| Formula | Symmetry | Case | Theory | Result |
|---|---|---|---|---|
| Ba3 Li1 Nb4 O15 Ru1 | Pmc2₁ | double counting: following, bands: pbesol, kelvin: 600 | PBEsol+DMFT at 600 K, paramagnetic | DMFT gap in the paramagnetic phase 0.0 eV; DMFT mass renormalization 1.68; DMFT-calculated electronic heat capacity coefficient per f.u. 10.5 mJ/(mol K²); largest dynamically screened local magnetic moment along a single axis in the paramagnetic phase (DMFT) 0.45 Bohr magnetons; largest equal-time local moment along one axis in DMFT 1.42 Bohr magnetons |
| Fe1 Ru2 | Cmcm | double counting: fixed, bands: pbesol, kelvin: 600 | PBEsol+DMFT at 600 K with a fixed double counting, paramagnetic | DMFT gap in the paramagnetic phase 0.0 eV; DMFT mass renormalization 1.69; DMFT-calculated electronic heat capacity coefficient per f.u. 14.4 mJ/(mol K²); largest dynamically screened local magnetic moment along a single axis in the paramagnetic phase (DMFT) 0.86 Bohr magnetons; largest equal-time local moment along one axis in DMFT 2.08 Bohr magnetons |
| B3 Ni4 | C2/c | - | r2SCAN+DMFT at 600 K with a fixed double counting, paramagnetic | DMFT gap in the paramagnetic phase 0.0 eV; DMFT mass renormalization 1.24; DMFT-calculated electronic heat capacity coefficient per f.u. 7.1 mJ/(mol K²); largest equal-time local moment along one axis in DMFT 1.03 Bohr magnetons; largest dynamically screened local magnetic moment along a single axis in the paramagnetic phase (DMFT) 0.05 Bohr magnetons |
| Ni2 Pd6 Te1 | C2/m | double counting: fixed, bands: pbesol, kelvin: 600 | PBEsol+DMFT at 600 K with a fixed double counting, paramagnetic | DMFT gap in the paramagnetic phase 0.0 eV; DMFT mass renormalization 2.08; DMFT-calculated electronic heat capacity coefficient per f.u. 66.0 mJ/(mol K²); largest dynamically screened local magnetic moment along a single axis in the paramagnetic phase (DMFT) 0.77 Bohr magnetons; largest equal-time local moment along one axis in DMFT 1.07 Bohr magnetons |